Simulation summary

ZnIn2TiO6 [R3], -4.5% uniaxial strain along [0001]; vdW-DF-cx; energy relative to the unstrained cell: 11.66 meV/atom; uniaxial stress, positive in tension: -6.866 GPa
tetragonal La1 Mg2 Zn2 [I4/mmm], ε_biax = -3% in the (110) plane; HISS+SOC (remark: doubtful); energy relative to the unstrained cell: 15.74 meV/atom
monoclinic Br1 Te1 Tl3 [C2/m], ε_biax = -3% in the (100) plane; SevenNet-l3i5 (machine-learned potential); energy relative to the unstrained cell: 3.426 meV/atom; mean in-plane stress, positive in tension: -0.467 GPa
orthorhombic Mo4 Nb3 Ta1 [Pmmm], uniaxial strain ∥ [010]: +1.6%; PET-OMat-S (machine-learned potential); energy relative to the unstrained cell: 1.644 meV/atom; uniaxial stress, positive in tension: 1.999 GPa